DFT results

1. Ti3GeO8 [#21]: a calculation of effective masses (r2SCAN on HSE06's structure, without spin-orbit coupling) effective electron mass m_n* in the direction of lowest mass 0.71 m0, maximum directional electron effective mass 20.99 m0, m*_DOS,e 1.81 m0, energy separation to the next conduction band at the CBM 0.47 eV, closest approach in energy of the next band to the lowest conduction band in the vicinity of the CBM 0.37 eV, energy of the lowest opposite-spin conduction state above the conduction band minimum 0.00 eV
2. HfSe2 [#227], (100) face: RPBE ΔE_H (RPBE) 0.42 eV
3. CrTa11N12 [C2]: r²SCAN density 14.37 g/cm^3, energy relative to competing phases 66 meV per atom, E_coh per atom 7.44 eV atom⁻¹, total DOS at the Fermi energy 0.04 per eV per atom
4. ZnRh3Sm2 [#166], (02-21) face: r²SCAN surface formation energy 1.63 J m-2
5. V2Se3S [#6]: r2SCAN+rVV10 mean atomic volume 19.6 Å3/atom
6. Cu7Sb [#11], (110) face: r²SCAN surface formation energy 0.79 J m-2
7. Rh7In3 [P21/m], (010) surface: r²SCAN vacuum work function 4.73 eV
8. polar orthorhombic ZrO2: G0W0 from r2SCAN, before the exciton calculated QP gap E_g (G₀W₀, no e–h interaction) 5.82 eV
9. CuYBaTe3 [#63]: r2SCAN+rVV10 density 6.03 g/cm^3, energy relative to competing phases -35 meV per atom, E_coh per atom 4.52 eV atom⁻¹
10. ZrTaRu2 [P4/mmm], (103) surface: r²SCAN surface formation energy 2.21 J m-2
11. DyCu2Ga2 [P4/nmm]: r²SCAN (remark: 4f moments left out) net magnetization 0.00 μB per atom
12. WTi4C5 [#87]: r²SCAN net magnetization 0.00 μB per atom